DFT results

crystal & method & remark & result \\
\hline
Ru(0001)/CaSnO3(001) & r2SCAN+rVV10 with HSE06 band edges & - & electron barrier height 0.675 eV \\
Ni2Si/ZnS(110) contact & r2SCAN with HSE06 band edges & this method failed a lab check: a barrier's change between two contacts on one III–V crystal; this method failed a lab check: a barrier's change between two nitrides or other such compounds on Si or Ge & electron barrier height 1.27 eV; hole barrier height 2.09 eV \\
ZrSi2/BeTe(001) contact & r2SCAN with HSE06 band edges & this method failed a lab check: a barrier's change between two contacts on one III–V crystal; this method failed a lab check: a barrier's change between two nitrides or other such compounds on Si or Ge & electron barrier height 1.43 eV; hole barrier height 0.978 eV \\
PtSe2(0001)/NaH(100) stack & r2SCAN+rVV10 with HSE06 band edges & this method failed a lab check: a barrier's change between two metals on one substrate & electron barrier height 4.13 eV; hole barrier height 0.762 eV \\
P21212 Pd7Se4(100) on Fm-3m MgS(100) & r2SCAN+rVV10 with HSE06 band edges & this method failed a lab check: a barrier's change between two metals on one substrate & electron barrier height 1.53 eV; hole barrier height 2.30 eV \\
Ir(001)/CaTiO3(100) & r2SCAN+rVV10 with HSE06 band edges & - & electron barrier height 0.485 eV \\
Im-3m W(110) on I41/amd YPO4(110) & r2SCAN+rVV10 with HSE06 band edges & this method failed a lab check: a barrier's change between two metals on one substrate & electron barrier height 2.75 eV; hole barrier height 5.12 eV \\
Ca2N contact to ML PtTe2 & r2SCAN+rVV10 with HSE06 band edges & this method failed a lab check: a barrier's change between two contacts, against spectra & electron barrier height 0.629 eV; hole barrier height 0.0219 eV \\
P213 RhSi(100) on Fm-3m NaBr(100) & r2SCAN+rVV10 with HSE06 band edges & this method failed a lab check: a barrier's change between two metals on one substrate & electron barrier height 2.13 eV; hole barrier height 3.21 eV \\
Ir(001) on ThO2(111) (fluorite structure) & r2SCAN+rVV10 with HSE06 band edges & - & electron barrier height 2.96 eV \\
Y5Si3(0001)/La2O2S(0001) stack & r2SCAN+rVV10 with HSE06 band edges & this method failed a lab check: a barrier's change between two metals on one substrate & electron barrier height 0.715 eV; hole barrier height 3.37 eV \\
Sn(110)/MgO2H2(0001) stack & r2SCAN+rVV10 with HSE06 band edges & this method failed a lab check: a barrier's change between two metals on one substrate & electron barrier height 5.11 eV; hole barrier height 1.43 eV \\